Relaxed structures from a DFT study of the reaction H2* → 2 H* on Al-terminated Al3Ta(110) precovered with 21.5 H per nm²

They can include metastable forms and reference structures, such as a clean host or a free molecule. Learned potentials proposed many of the starting structures, and made any amorphous part.

A slab (Al66H30Ta18), relaxed in rev-vdW-DF2 with the first 48 atoms held:
114
Lattice="10.8783 0 0 -2.7196 12.8247 0 0 0 22.5" pbc="T T F"
Al 1.36 2.138 6
Al 4.079 2.138 6
Al 6.799 2.138 6
Al 9.518 2.138 6
Al -1.36 6.412 6
Al 1.36 6.412 6
Al 4.079 6.412 6
Al 6.799 6.412 6
Al -1.36 10.687 6
Al 1.36 10.687 6
Al 4.079 10.687 6
Al 6.799 10.687 6
Al 0 0 7.36
Ta 2.72 0 7.36
Al 5.439 0 7.36
Ta 8.159 0 7.36
Ta 0 4.275 7.36
Al 2.72 4.275 7.36
Ta 5.439 4.275 7.36
Al 8.159 4.275 7.36
Al 0 8.55 7.36
Ta 2.72 8.55 7.36
Al 5.439 8.55 7.36
Ta 8.159 8.55 7.36
Al 1.36 2.138 8.72
Al 4.079 2.138 8.72
Al 6.799 2.138 8.72
Al 9.518 2.138 8.72
Al -1.36 6.412 8.72
Al 1.36 6.412 8.72
Al 4.079 6.412 8.72
Al 6.799 6.412 8.72
Al -1.36 10.687 8.72
Al 1.36 10.687 8.72
Al 4.079 10.687 8.72
Al 6.799 10.687 8.72
Ta 0 0 10.079
Al 2.72 0 10.079
Ta 5.439 0 10.079
Al 8.159 0 10.079
Al 0 4.275 10.079
Ta 2.72 4.275 10.079
Al 5.439 4.275 10.079
Ta 8.159 4.275 10.079
Ta 0 8.55 10.079
Al 2.72 8.55 10.079
Ta 5.439 8.55 10.079
Al 8.159 8.55 10.079
Al 6.805 2.103 11.427
Al 9.53 2.103 11.403
Al -1.361 6.439 11.388
Al 6.797 6.454 11.418
Al 4.081 10.681 11.443
Al 6.814 10.681 11.399
Al 1.364 2.099 11.534
Al 4.114 2.105 11.528
Al 1.366 6.375 11.531
Al 4.104 6.403 11.542
Al 1.383 10.746 11.533
Al -1.341 10.756 11.474
Al 0.068 0.018 12.704
Al 5.436 0.005 12.738
Al 8.154 4.428 12.677
Ta 8.209 8.586 12.742
Ta -0.141 4.255 12.836
Ta 5.59 4.27 12.844
Al 0.034 8.444 12.752
Al 5.494 8.59 12.786
Ta 5.458 12.784 12.75
Ta 2.751 8.547 12.915
Al 2.734 4.268 13.002
Ta 2.748 0.003 13.215
H -1.248 9.243 13.83
H 1.28 9.132 13.901
H 6.849 12.33 13.937
H 6.957 3.693 13.973
H 9.36 3.797 13.984
Al 9.544 1.955 14.145
Al 9.497 6.473 14.072
Al 6.903 6.566 14.123
Al 6.957 1.817 14.227
Al 4.167 10.846 14.197
H 2.739 3.183 14.316
H 0.582 3.47 14.293
H 2.785 5.36 14.324
Al 6.872 10.489 14.301
H 4.828 3.629 14.36
H 5.598 5.173 14.441
Al -1.524 11.002 14.374
H -0.112 5.09 14.47
Al 1.319 6.301 14.493
Al 4.216 6.461 14.458
H 2.644 7.625 14.507
H 8.057 8.085 14.492
H 3.386 9.26 14.484
H 4.942 12.803 14.517
Al 4.2 2.01 14.56
Al 1.385 10.969 14.603
Al 1.438 1.976 14.71
H 1.791 0.066 14.785
H 0.946 12.758 14.802
H -0.213 7.293 14.928
H 8.225 5.898 15.117
H -0.281 1.369 15.248
H 8.262 2.451 15.233
H 5.812 7.238 15.156
H 5.505 10.318 15.348
H 2.974 11.356 15.333
H 5.841 1.523 15.376
H 0.748 10.178 15.866
H 3.972 6.269 16.019
H 3.878 2.267 16.101
H 1.432 6.138 16.072
H 1.483 2.385 16.245
